First-principles data

r2SCAN meta-GGA gives Ta2SiC in No. 194 a D_calc of 12.17 g/cm³, a decomposition energy ΔEd (compound minus competing phases) of 68 meV per atom, an atomisation energy per atom of 7.62 eV/atom and a DOS at the Fermi level of 0.28 per eV per atom.
r2SCAN meta-GGA predicts that BaSc2Te4 in P2/m has a D_calc of 4.85 g/cm³, a decomposition energy ΔEd (compound minus competing phases) of 44 meV per atom and an atomisation energy per atom of 4.35 eV/atom.
r2SCAN meta-GGA gives Cu2Fe3S10 in P1 a D_calc of 4.76 g/cm³, a decomposition energy ΔEd (compound minus competing phases) of 50 meV per atom, an atomisation energy per atom of 3.76 eV/atom and a DOS at the Fermi level of 0.31 per eV per atom.
r2SCAN meta-GGA predicts that the nickel iridium antimonide Ni11Ir24Sb in No. 47 has a D_calc of 18.65 g/cm³, a decomposition energy ΔEd (compound minus competing phases) of 72 meV per atom, an atomisation energy per atom of 6.20 eV/atom and a DOS at the Fermi level of 1.05 per eV per atom.
r2SCAN meta-GGA gives the titanium chromium silicide Ti3Cr2Si3 in No. 12 a D_calc of 4.91 g/cm³, a decomposition energy ΔEd (compound minus competing phases) of 47 meV per atom, an atomisation energy per atom of 4.95 eV/atom and a DOS at the Fermi level of 0.63 per eV per atom.
r2SCAN meta-GGA predicts that the calcium yttrium niobium oxide Ca2YNbO6 in No. 14 has a D_calc of 4.55 g/cm³, a decomposition energy ΔEd (compound minus competing phases) of 10 meV per atom and an atomisation energy per atom of 6.56 eV/atom.
Measurements on PtGeSe (Pca21) find a density of 10.52 g/cm³ (orthorhombic, X-ray density). r²SCAN+rVV10 gives PtGeSe in No. 29 a D_calc of 10.45 g/cm³, a decomposition energy ΔEd (compound minus competing phases) of -201 meV per atom and an atomisation energy per atom of 4.92 eV/atom.
DFT-LDA gives TaGeAs in No. 129 a D_calc of 11.19 g/cm³, a decomposition energy ΔEd (compound minus competing phases) of -9 meV per atom and a DOS at the Fermi level of 0.28 per eV per atom.